Simulation summary

At the DFT (r2SCAN) level, hexagonal Zn6TiSc2 (P6/mmm) shows a spectral width of the hyperbolic regime of 0.00 eV and a mean ε2 over 800–2500 nm (interband only, no Drude term) of 27. According to DFT (r2SCAN), Ag2Au3Zn8 (C2/m) has a spectral width of the hyperbolic regime of 0.00 eV and a mean ε2 over 800–2500 nm (interband only, no Drude term) of 47. At the DFT (r2SCAN) level, La5In3O (I4/mcm) shows a spectral width of the hyperbolic regime of 0.00 eV and a mean ε2 over 800–2500 nm (interband only, no Drude term) of 35. According to DFT (r2SCAN), orthorhombic Cu2Ca (Imma) has a spectral width of the hyperbolic regime of 0.00 eV and a mean ε2 over 800–2500 nm (interband only, no Drude term) of 31. According to r²SCAN+rVV10, trigonal SnPt2Te3 (P-3m1) has a spectral width of the hyperbolic regime of 0.00 eV and a mean ε2 over 800–2500 nm (interband only, no Drude term) of 43. According to DFT (r2SCAN), tetragonal Al2Ni2Y (I4/mmm) has a spectral width of the hyperbolic regime of 0.00 eV and a mean ε2 over 800–2500 nm (interband only, no Drude term) of 27. At the DFT (r2SCAN) level, tetragonal AuY5Se4 (I4/m) shows a spectral width of the hyperbolic regime of 0.00 eV and a mean ε2 over 800–2500 nm (interband only, no Drude term) of 27. At the DFT (r2SCAN) level, monoclinic Mo3NbTa (C2/m) shows a spectral width of the hyperbolic regime of 0.00 eV and a mean ε2 over 800–2500 nm (interband only, no Drude term) of 44. According to DFT (r2SCAN), tetragonal PdY2La (P4/mmm) has a spectral width of the hyperbolic regime of 0.00 eV and a mean ε2 over 800–2500 nm (interband only, no Drude term) of 39. According to DFT (r2SCAN), orthorhombic Ga2InLa2 (Cmmm) has a spectral width of the hyperbolic regime of 0.00 eV and a mean ε2 over 800–2500 nm (interband only, no Drude term) of 31. According to DFT (r2SCAN), Ba2Au6InSi (R-3m) has a spectral width of the hyperbolic regime of 0.00 eV and a mean ε2 over 800–2500 nm (interband only, no Drude term) of 37. According to DFT (r2SCAN), tetragonal Al2Th3 (P4/mbm) has a spectral width of the hyperbolic regime of 0.00 eV and a mean ε2 over 800–2500 nm (interband only, no Drude term) of 60. According to DFT (r2SCAN), Ni3Si (Pmmn) has a spectral width of the hyperbolic regime of 0.00 eV and a mean ε2 over 800–2500 nm (interband only, no Drude term) of 40. At the r²SCAN+rVV10 level, monoclinic Y4SiSbTe2 (P2/m) shows a spectral width of the hyperbolic regime of 0.00 eV and a mean ε2 over 800–2500 nm (interband only, no Drude term) of 2.3. At the DFT (r2SCAN) level, Y3Ni3Ir (Cmcm) shows a spectral width of the hyperbolic regime of 0.00 eV and a mean ε2 over 800–2500 nm (interband only, no Drude term) of 41. According to DFT (r2SCAN), tetragonal InPd7Sb2As2 (I4/mmm) has a spectral width of the hyperbolic regime of 0.00 eV and a mean ε2 over 800–2500 nm (interband only, no Drude term) of 45.